First-principles data

Crystal  System  Method  Remark  log₁₀ of the net reaction rate per surface site (s⁻¹) at 150 °C, side reactions ignored  log₁₀ of the net reaction rate per surface site (s⁻¹) at 250 °C, side reactions ignored  log₁₀ of the net reaction rate per surface site (s⁻¹) at 350 °C, side reactions ignored
bare (111) face of copper  reaction [C5H4N]* + Hf(MeCp)2Me(OMe) → Me* + [C5H4N]Hf(MeCp)2(OMe)* (Hf(MeCp)2Me(OMe) = methoxo(methyl)bis(methylcyclopentadienyl)hafnium) at a full inhibitor layer of pyridine (bound by pyridine → C5H4N* + ½ H2; 4.7 per nm²), supercell area 1.48 nm², p_gas = 10 Pa  transition-state theory on optB88-vdW//r²SCAN+rVV10  not checked against measurements; from a constrained structure, not a true saddle; the final products' energy is unknown; with estimated vibrations  -60.4  -49.5  -42.1